Simulation summary

crystal; symmetry; system; theory; volume strain εV [%]
tetragonal BeCdO2; I-42d, No. 122; at 1.5 GPa; r2SCAN; -1.034
Mo2N; R-3m; at 4 GPa; r2SCAN; -1.187
Zn4SSe3; P3m1; at 6 GPa; HSE06; -7.540
hexagonal Mg3ZnO4; P-6m2, No. 187; at 6 GPa; r2SCAN; -3.729
tetragonal Nb2Ni4Al3Ge3; I4/mmm, No. 139; at 20 GPa; r2SCAN; -9.224
tetragonal RbMg4Sb3; P4/mmm, No. 123; at 2 GPa; HSE06; -7.293
trigonal Al2NP; P3m1, No. 156; at 7.5 GPa; r2SCAN; -5.356
tetragonal AgCd2AlTe4; I-42m, No. 121; at 1.5 GPa; r2SCAN; -3.161
trigonal Mg3Cu3S4Te2; P3m1, No. 156; at 1 GPa; r2SCAN; -1.708
tetragonal hafnium dioxide; P42/nmc, No. 137; at 7.5 GPa; r2SCAN; -3.377
chalcopyrite copper gallium selenide; -; at 2 GPa; r2SCAN; -2.636
NiAgIn4; P4/mmm; at 6 GPa; r2SCAN; -6.562
tetragonal Mg5Zn2O7; I4/mmm, No. 139; at 10 GPa; r2SCAN; -4.942
hexagonal molybdenum dinitride; P-6m2, No. 187; at 10 GPa; r2SCAN; -2.766
rhombohedral aluminum trichloride; R-3, No. 148; at 6 GPa; HSE06+D3; -17.70
hexagonal Te2Se; P63mc, No. 186; at 3 GPa; r²SCAN+D3(BJ); -7.766